When TaHCl$_{4}$ on Al-terminated Al$_{3}$Ta(110) is calculated with rev-vdW-DF2 (remark: this method missed its lab check), the formation energy (against Ta(s), HCl(g) and H2(g)) is -5.45 eV.
We ran r2SCAN+rVV10//rev-vdW-DF2 on the adsorbed SiHN(C(CH$_{3}$)(NCH(CH$_{3}$)$_{2}$))(CH(CH$_{3}$)$_{2}$) species on CoSi$_{2}$(111) terminated at its Si layer (remark: the same calculation in rev-vdW-DF2 missed its lab check) and found that its formation energy (against CH4(g), NH3(g), SiH4(g) and H2(g)) is 5.30 eV.
When adsorbed C2 on Mo(110) with preadsorbed O at 10.7 atoms/nm² (1.12 nm² cell) is calculated with r2SCAN+rVV10//rev-vdW-DF2 (remark: the same calculation in rev-vdW-DF2 missed its lab check on clean surfaces; the layer rearranges into a higher form than its reference, and a lower one may exist; the layer has a lower arrangement that the search missed), the formation energy (against CH4(g) and H2(g)) is 3.80 eV and the change in adsorption energy from the clean surface (positive if weaker) is 2.02 eV.
When CH2NH2 adsorbed on Ir(111) is calculated with optB88-vdW//rev-vdW-DF2 (remark: the same calculation in rev-vdW-DF2 missed its lab check), the formation energy (against CH4(g), NH3(g) and H2(g)) is -0.13 eV.
We ran rev-vdW-DF2 on CH3NHC adsorbed on Ni-terminated δ-Ni2Si(100) (axes b < a < c) (remark: this method missed its lab check) and found that its formation energy (against CH4(g), NH3(g) and H2(g)) is 2.40 eV.
We ran r2SCAN+rVV10//rev-vdW-DF2 on NH/RuSi(110) (CsCl-type, Ru/Si-terminated) (remark: the same calculation in rev-vdW-DF2 missed its lab check) and found that its formation energy (against NH3(g) and H2(g)) is -0.12 eV.
When N on O's site in amorphous Ga-Zn oxide (Ga:Zn = 1:2) (at an O site originally bonded to Ga at 1.85 Å, Zn at 1.97 Å, Zn at 2.02 Å, Zn at 2.12 Å, Fermi level at the conduction band minimum, against ½N2 and ½O2) is calculated with DFT-r2SCAN (remark: a learned potential made the glass; not checked against measurements, and a related check on crystals missed; one site in one model), the formation energy (charge +1) is 6.01 eV and the formation energy (charge -1) is 4.21 eV.
We ran DFT-HSE06 on the O-site N dopant in amorphous InGaZnO (In/Ga/Zn = 2/1/2) (at an O site originally bonded to Ga at 1.94 Å, Zn at 1.98 Å, Zn at 1.99 Å, In at 2.22 Å, Fermi level at the conduction band minimum, against ½N2 and ½O2) (remark: a learned potential made the glass; not checked against measurements, and a related check on crystals missed; a single hole may be bound too weakly; one site in one model; includes a lasting rearrangement of the glass) and found that its formation energy (charge 0) is 4.93 eV.
We ran RPBE//rev-vdW-DF2 on CH$_{3}$CCHCCH$_{2}$ on Al-terminated RuAl(100) (remark: the same calculation in rev-vdW-DF2 missed its lab check) and found that its formation energy (against CH4(g) and H2(g)) is 6.23 eV.
We ran r2SCAN+rVV10//rev-vdW-DF2 on NbH2Cp adsorbed on Si-terminated NbSi2(10-12) (remark: the same calculation in rev-vdW-DF2 missed its lab check; the surface itself rearranges) and found that its formation energy (against Nb(s), CH4(g) and H2(g)) is 3.04 eV.
When an O vacancy holding two H in amorphous In-Ga-Zn oxide (In:Ga:Zn = 3:1:1) (mean over sites, Fermi level at the conduction band minimum, against ½O2 and ½H2) is calculated with HSE06 (relaxed in HSE06) (remark: a learned potential made the glass; not checked against measurements), the formation energy (charge +2) is 2.14 eV and the formation energy (charge 0) is 3.76 eV.
We ran RPBE//rev-vdW-DF2 on SiH$_{3}$SiHSiH$_{3}$(ads) on Si-terminated t-MoSi$_{2}$(112) (O precoverage = 12.1 nm⁻²) (1.24 nm² cell) (remark: the same calculation in rev-vdW-DF2 missed its lab check on clean surfaces; the surface itself rearranges; the layer has a lower arrangement that the search missed; may include a further rebuilding of the surface) and found that its formation energy (against SiH4(g) and H2(g)) is 0.67 eV and its change in adsorption energy from the clean surface (positive if weaker) is 0.95 eV.
When adsorbed TiNBr on N/Ti-terminated TiN(100) is calculated with RPBE//rev-vdW-DF2 (remark: the same calculation in rev-vdW-DF2 missed its lab check), the formation energy (against Ti(s), HBr(g), NH3(g) and H2(g)) is -1.08 eV.
When V_O defect in the interface region of a-HfO$_{2}$ on a-InGaZnO$_{4}$ (0.8 Å into the amorphous HfO2 from interface 1, at a site bonded to 1 Ga + 2 Hf + 1 Zn, Fermi level at the VBM of amorphous InGaZnO4, against O2 molecules) is calculated with DFT-r2SCAN (remark: one site in one model; includes a wider rearrangement of the stack; not converged with the cell's size; not checked against measurements), the formation energy (charge 0) is 4.30 eV.
We ran optB88-vdW//rev-vdW-DF2 on a single N atom bound to the Al termination of γ-TiAl(110) (remark: the same calculation in rev-vdW-DF2 missed its lab check) and found that its formation energy (against NH3(g) and H2(g)) is -1.39 eV.
We ran DFT-r2SCAN on the O-site F dopant in amorphous InGaZnO (In/Ga/Zn = 2/3/1) (at an O site originally bonded to In at 2.05 Å, In at 2.08 Å, In at 2.11 Å, Fermi level at the conduction band minimum, against ½F2 and ½O2) (remark: a learned potential made the glass; not checked against measurements; one site in one model; the ion has left its site, so it's more like an interstitial near a neutral vacancy) and found that its formation energy (charge -1) is 0.66 eV.
When SiHN(CH3)2 adsorbed on W(110) is calculated with optB88-vdW//rev-vdW-DF2 (remark: the same calculation in rev-vdW-DF2 missed its lab check), the formation energy (against CH4(g), NH3(g), SiH4(g) and H2(g)) is -0.67 eV.
When interstitial H near the interface of SiO2 on Si(110) (5.2 Å into the amorphous SiO2 from interface 2, bonded to 1 O at charge +1, bonded to 1 Si at charge -1, Fermi level at the VBM of Si, against H2 molecules) is calculated with DFT-r2SCAN (remark: one site in one model; not checked against measurements), the formation energy (charge +1) is 1.07 eV and the formation energy (charge -1) is 2.68 eV.
When interstitial O$_{2}$ in a-InGaZnO with In:Ga:Zn = 5:1:3 (at a site beside a void where it rests at charge -1 as a superoxide ion, with O bonded to In at 2.46 Å, and O bonded to Zn at 2.09 Å, Zn at 2.16 Å, Fermi level at the conduction band minimum, against O2 gas) is calculated with DD-PBE0 (remark: a learned potential made the glass; not checked against measurements, and a related check on crystals missed; without dispersion; one site in one model), the formation energy (charge -1) is 0.15 eV and the formation energy (charge -2) is -0.37 eV.
When interstitial-type O defect near the boundary of a SiO$_{2}$ layer on Si$_{3}$N$_{4}$ (2.9 Å into the amorphous Si3N4 from interface 1, bonded to 2 Si at charge +1, bonded to 2 Si at charge -2, Fermi level at the VBM of amorphous Si3N4, against O2 molecules) is calculated with DFT-HSE06 (remark: one site in one model; includes a wider rearrangement of the stack; not checked against measurements), the formation energy (charge +1) is -3.77 eV and the formation energy (charge 0) is -3.29 eV.
When interstitial molecular H$_{2}$ in amorphous indium gallium oxide (In:Ga = 3:1) (mean over sites beside voids, Fermi level at the conduction band minimum, against H2 gas) is calculated with DD-PBE0 (remark: a learned potential made the glass; not checked against measurements), the formation energy (charge 0, where H2 stays whole) is 0.34 eV.
We ran rev-vdW-DF2 on adsorbed BO on Al-terminated θ-CuAl$_{2}$(001) (remark: this method missed its lab check) and found that its formation energy (against BH3(g), H2O(g) and H2(g)) is -1.77 eV.
We ran optB88-vdW//rev-vdW-DF2 on CHCHC adsorbate on the silicon-terminated (111) face of TiSi$_{2}$ in the C54 structure (remark: the same calculation in rev-vdW-DF2 missed its lab check) and found that its formation energy (against CH4(g) and H2(g)) is 3.62 eV.
We ran RPBE//rev-vdW-DF2 on atomic H adsorbed on Al/Ni-terminated NiAl(110) precovered with 3.2 I per nm² (0.94 nm² cell) (remark: the same calculation in rev-vdW-DF2 missed its lab check on clean surfaces) and found that its formation energy (against H2(g)) is -0.19 eV and its change in adsorption energy from the clean surface (positive if weaker) is -0.01 eV.
We ran DFT-r2SCAN on an O vacancy near the interface of the (001) face of monoclinic HfO$_{2}$ on amorphous SiO$_{2}$ (1.7 Å into the monoclinic HfO2 from interface 2, at a site bonded to 3 Hf, Fermi level at the VBM of monoclinic HfO2, against O2 molecules) (remark: one site in one model; not converged with the cell's size; not checked against measurements) and found that its formation energy (charge +2) is 0.19 eV.
We ran RPBE on r2SCAN geometries on the neutral point defect v$_{N}$ in VN (P-6m2) (rich limits set by the pure elements or spontaneous vacancies, ignoring other compounds) (remark: not checked against measurements) and found that its formation energy (V-rich) is 1.02 eV and its formation energy (N-rich) is 2.97 eV.
We ran HSE06 (relaxed in HSE06) on the O-site F dopant in amorphous InGaZnO (In/Ga/Zn = 4/1/1) (at an O site originally bonded to In at 2.07 Å, In at 2.10 Å, In at 2.23 Å, Fermi level at the conduction band minimum, against ½F2 and ½O2) (remark: a learned potential made the glass; not checked against measurements; one site in one model) and found that its formation energy (charge +1) is -1.70 eV.
We ran DFT-r2SCAN on O interstitial in amorphous In-Zn-O (In:Zn = 1:2) (at a site where it rests at charge 0 as a peroxide ion, with O bonded to In at 2.23 Å, In at 2.32 Å, and O bonded to In at 2.19 Å, In at 2.29 Å, In at 2.41 Å, Fermi level at the conduction band minimum, against ½O2) (remark: a learned potential made the glass; not checked against measurements, and a related check on crystals missed; one site in one model) and found that its formation energy (charge 0) is 0.66 eV and its formation energy (charge -2) is -0.50 eV.
When Ni(CH3N(CH3)CH2CHN(CH3)CH3) adsorbed on Ni(111) is calculated with rev-vdW-DF2 (remark: this method missed its lab check), the formation energy (against Ni(s), CH4(g), NH3(g) and H2(g)) is 5.36 eV.
When an interstitial N2 molecule in amorphous In-Ga-Zn oxide (In:Ga:Zn = 2:1:1) (mean over sites beside voids, Fermi level at the conduction band minimum, against N2 gas) is calculated with HISS (remark: a learned potential made the glass; not checked against measurements; without dispersion), the formation energy (charge 0) is 1.11 eV.
We ran DFT-r2SCAN on the neutral point defect V$_{P}$ in MoP (P-6m2) (remark: not checked against measurements) and found that its formation energy (against bulk P) is 3.21 eV.
When O interstitial in amorphous In-Ga-Zn-O (In:Ga:Zn = 1:2:1) (at a site where it rests at charge 0 as a peroxide ion, with O bonded to Zn at 2.00 Å, Zn at 2.03 Å, Zn at 2.14 Å, and O bonded to Ga at 2.03 Å, Fermi level at the conduction band minimum, against ½O2) is calculated with HISS (remark: a learned potential made the glass; not checked against measurements, and a related check on crystals missed; one site in one model), the formation energy (charge 0) is 0.83 eV and the formation energy (charge -2) is -2.15 eV.